First-principles data

compound & symmetry & case & functional & remark & work function [eV] \\
\hline
Ni2Ru5(0001) slab & #166 & 14.8 Å film & DFT-PBEsol & - & 5.44 \\
CoNi2Al2 & R-3m & (10-11) surface, 9.1 Å film & HSE12s & doubtful & 4.11 \\